Calculated properties

| Crystal | System | Method | Remark | Fermi energy relative to the Si VBM at which charge states 0 and -1 are equally stable [eV] |
|---|---|---|---|---|
| a Si dangling bond (backed by two O and one Si) near the interface of SiO2 on Si(001) (model 2) | 0.9 Å into the amorphous SiO2 from interface 1 | TASK | one site in one model; one charge is only metastable; a nearby site is lower; a lower state of another sort isn't counted; the same calculation in HSE06 missed its lab check | 1.21 |